DFT results

Calculations on monoclinic ScCu2O4 (C2/c, #15) (at 600 K) with DFT-r2SCAN yield a median free path (heat carriers) of 16 nm, a median speed (heat carriers) of 3.3 km/s and a median lifetime (heat carriers) of 4.4 ps. Calculations on monoclinic V4MnNiO12 (C2, #5) with r²SCAN+U and HSE06 yield an elastic constant (C44) of 26.7 GPa, an elastic constant (C55) of 32.8 GPa, an elastic constant (C66) of 45.2 GPa, an elastic constant (C15) of -0.8 GPa, an elastic constant (C25) of -6.2 GPa and an elastic constant (C35) of -0.7 GPa. With DFT-r2SCAN, we obtain for monoclinic NbCaSi2O7 (C2, #5) (at 300 K) a lattice thermal conductivity within one 100 nm grain (a) of 3.5 W/(m K), a lattice thermal conductivity within one 100 nm grain (b) of 2.4 W/(m K) and a lattice thermal conductivity within one 100 nm grain (c) of 3.6 W/(m K). Calculations on Ca2MnO4 (I41/acd) with r²SCAN+U yield a mean phonon frequency (Ca) of 211 cm-1, a mean phonon frequency (Mn) of 350 cm-1 and a mean phonon frequency (O) of 416 cm-1. With DFT-r2SCAN, we obtain for hilgardite-1A (Ca2B5O9Cl·H2O) (remark: signs depend on the cell's orientation) a piezoelectric strain coefficient (d21) of -1.1 pC/N, a piezoelectric strain coefficient (d22) of 0.9 pC/N, a piezoelectric strain coefficient (d23) of -0.4 pC/N, a piezoelectric strain coefficient (d24) of -0.1 pC/N, a piezoelectric strain coefficient (d25) of 0.5 pC/N and a piezoelectric strain coefficient (d26) of -0.7 pC/N. Calculations on hexagonal hafnium metal (P6/mmm, #191) with DFT-r2SCAN yield a root mean square Fermi speed of 0.41 ×10⁶ m/s, a coupling weighted logarithmic mean phonon energy of 12 meV, a coupling weighted root mean square phonon energy of 13 meV, a lambda times mean square phonon energy of 62 meV², a phonon energy below which half of lambda lies of 12 meV and a highest phonon energy of 20 meV. Calculations on monoclinic V2FeSe4 (Cm, #8) with r²SCAN+U and HSE06 yield a strongest infrared line of 227 cm-1, a strongest infrared line's intensity of 586 km/mol, a total infrared intensity of 1926 km/mol and a highest polar longitudinal frequency of 284 cm-1. With r²SCAN and r²SCAN+rVV10, we obtain for K2Au2P2Se6 (C2/m) an electronic permittivity of 6.19, a refractive index of 2.49, a birefringence of 0.136, a reflectance below the gap of 0.182, an electronic polarisability of 48.3 Å³ per formula unit and a highest polar longitudinal frequency of 487 cm-1. With DFT-r2SCAN, we obtain for cubic InIrLi2 (F-43m, #216) a plasma energy of 6.2 eV, a root mean square Fermi speed of 0.87 ×10⁶ m/s, a states of both spins at Fermi level of 0.29 per eV per atom, an electron phonon coupling lambda of 0.27, a transport electron phonon coupling of 0.26 and a phonon energy below which half of the transport coupling lies of 9.0 meV. Calculations on monoclinic ordered Ba0.25Sr0.5Ca0.25Se (P2/m, #10) (at 600 K) with r²SCAN+rVV10 yield a lattice thermal conductivity (a) of 2.3 W/(m K), a lattice thermal conductivity (b) of 2.5 W/(m K) and a lattice thermal conductivity (c) of 2.3 W/(m K). With DFT-r2SCAN, we obtain for monoclinic CeNa2K2O4 (C2/m, #12) (at 600 K) a lattice thermal conductivity within one 100 nm grain (a) of 1.3 W/(m K), a lattice thermal conductivity within one 100 nm grain (b) of 2.4 W/(m K) and a lattice thermal conductivity within one 100 nm grain (c) of 1.4 W/(m K). With r²SCAN + SOC, we obtain for conduction electrons in tetragonal Bi2Pd4Zr3Sb2 (I-42m, #121) (remark: The undoped crystal's own electrons and holes change the coefficient by 10 μV/K or more up to 10¹⁸ per cm³ at 600 K and up to 10¹⁹ at 900 K, and the second set's often at heavier doping and lower temperature too. Those values hang on the gap, and on giving electrons and holes the same relaxation time. HSE06 gives these bands a gap of 0.58 eV) a Seebeck coefficient at 600 K (doping 1e+18 per cm³) of -346 μV/K, a Seebeck coefficient at 600 K (doping 1e+19 per cm³) of -329 μV/K, a Seebeck coefficient at 600 K (doping 1e+20 per cm³) of -194 μV/K and a Seebeck coefficient at 600 K (doping 1e+21 per cm³) of -106 μV/K.